Compound; Symmetry; Case; Functional; Remark; E_f [eV atom⁻¹]; experiment
Co0.492Al0.508; No. 225; randomly mixed alloy; DFT-r2SCAN; The cell didn't keep the structure that is given, since it was strained by 26%, so its values are those of a distorted form; -0.20; -
Sr2P2S6; No. 14; -; DFT-r2SCAN; -; -1.33; -
In2S3; C2/m; -; r2SCAN+rVV10; -; -0.64; In2S3 (SOL-A): formation enthalpy -85 kcal/mol (298 K)
Cu2ZnSn0.25Ge0.75S4; I-4; random alloy; DFT-r2SCAN; -; -0.57; -
Pb2RaSb2; No. 166; -; r2SCAN+rVV10; -; -0.54; -
AgGa0.233Rh0.767O2; No. 166; randomly mixed alloy; DFT-r2SCAN; -; -0.89; -
Sr2V0.5Cr0.5O4; No. 139; randomly mixed alloy; r2SCAN+U; -; -2.94; -
LuScSi2O7; No. 12; randomly mixed alloy; DFT-r2SCAN; -; -3.46; -
orthorhombic SnSe; No. 62; -; r2SCAN+rVV10; -; -0.48; formation enthalpy -88.6 kJ/mol, or -0.459 eV/atom
TiY5N6; No. 12; -; DFT-r2SCAN; -; -1.87; -
Y2BaSi2O7F2; No. 2; -; DFT-r2SCAN; -; -3.66; -
V2PtS6; No. 12; -; r2SCAN+rVV10; -; -0.77; -
Pb0.633Cr0.367Te; No. 225; randomly mixed alloy; r2SCAN+rVV10; -; -0.36; -
Cu2SrBa; No. 164; -; r2SCAN+rVV10; -; -0.03; -
Sc0.75Zr0.25Ir3B4; P63/m; random alloy; DFT-r2SCAN; -; -0.62; -
Mo0.65Pt0.35S2; R3m; random alloy; r2SCAN+rVV10; The cell didn't keep the structure that is given, since its atoms moved up to 1.4 Å from their sites, so its values are those of a distorted form; -0.60; -